First-principles data

crystal	space group	system	functional	remark	result	observed
LaScNiS3	P2_1/m, monoclinic	Se dopant on a S site (Se_{S}) (4-fold site), 1 of 12 replaced	r2SCAN	-	substitution energy E_sub 0.5 eV	-
ordered Zr0.25Ti1.75C	Pm, monoclinic	-	r2SCAN+D3(BJ)-ATM	-	electronic density of states near the Fermi level (within about 0.4 eV) 0.612 states/eV per atom	-
In2Al	C2/c, monoclinic	Cd dopant on an Al site (Cd_{Al}), 1 of 8 replaced	TASK	doubtful	electronic density of states near the Fermi level (within about 0.4 eV) 0.361 states/eV per atom	-
V	Im-3m, cubic	(0001) surface plane, 10.6 Å thick film	PBEsol	-	E_vac − E_F 4.0 eV	V (Im-3m): work function = 4.3 eV (bulk)